First-principles data

Compound & Space group & Case & Method & Remark & Work function Φ [eV] \\
\hline
Ti2VCN2 & P-3m1 & (10-10) surface, 10.4 Å film & vdW-DF-cx & doubtful & 3.65 \\
rhombohedral ZnCuSe$_2$ & R3m, no. 160 & (11-20) face, thickness t = 5.8 Å & GGA-PBEsol & - & 5.66 \\